First-principles data

Ti3CrN4 (titanium chromium nitride) (space group Pmmm, #47), neutral V_{Ti} (site 1 of 2), 32 atoms/cell
functional: PBEsol
density of states within about 0.4 eV of the Fermi level: 0.418 states/eV per atom
spin polarisation near the Fermi level: -1.11 %
net spin moment of the cell: 6.942 μB
largest spin moment on one atom: 1.751 μB

Zr5Ru4Cu intermetallic (space group P4/mmm, #123)
functional: WC
remark: doubtful: it includes the strain energy of another functional's geometry
formation energy: -0.55 eV per atom